The band of the Hf-N stretch of N bonded to two C and Hf (mixed with the skeletal bend at N bonded to two C and Hf; the 3rd highest in wavenumber of 3 such; one mode per cell) at the reacting site after the step O-H* + Hf(NEtMe)4 → O-Hf(NEtMe)3* + HNEtMe on amorphous SiO2 with a surface OH density of 4.1 nm⁻² (computational cell 1.5 nm² in area) was studied in r²SCAN+rVV10 (remark: one small patch, and a learned potential made the glass; the product may have lower forms), where its mean bond length ⟨r⟩ of the stretching bonds equals 2.100 Å, its Cartesian interatomic force constant along the bond equals 13.0 eV/Å² and its band composition (share of the assigned motion) equals 28 %. N2H4 on rhodium(111) with a Me-amd precoverage of 2.5 per nm² (1.57 nm² cell, Me-amd: N,N'-dimethylacetamidinate) was studied in RPBE//rev-vdW-DF2 (remark: the same calculation in rev-vdW-DF2 missed its lab check on clean surfaces), where its adsorption energy E_ads (negative = bound) equals -0.15 eV. Within r²SCAN (VASP), Cu substituting for Sc at the (111) coherent twin boundary in cubic scandium trialuminide (space group Pm-3m, no. 221) (mirror-type twin boundary, with respect to the same species on its bulk site) (remark: not checked against measurements; the reference site may not be converged) is found to have a site energy at 0.0 Å from the fault center with 12 Al neighbors of -0.168 eV, a site energy at 2.3 Å from the fault center with 12 Al neighbors of -0.187 eV and a site energy at 4.7 Å from the fault center with 12 Al neighbors of 0.039 eV. Within PBE0-D4//rev-vdW-DF2, solid La2(C4H14NSi2)6 (C4H14NSi2 has SMILES C[SiH](C)[N-][SiH](C)C) (molecular crystal in the P-1 structure, primitive cell of 2 formula units) (remark: the same calculation in rev-vdW-DF2 missed its lab check on differences between like compounds; melting and decomposition are ignored; this method overstates metal-organics' vapor pressures, on average over tenfold) is found to have a log10 VP (Pa, 25 °C) of -5.6, a log10 VP (Pa, 100 °C) of 0.1, a log10 VP (Pa, 150 °C) of 2.8 and a log10 VP (Pa, 200 °C) of 4.9.